With r2SCAN+D3(BJ), we obtain for ordered Ti₀.₅Hf₀.₅PtSe₄ [#10] (remark: doubtful: the cell and its end members may not have kept one structure) an enthalpy of mixing ΔH_mix from the P2/m end members TiPt₃Se₈ and TiHf₃Se₈ of 55.83 meV atom⁻¹.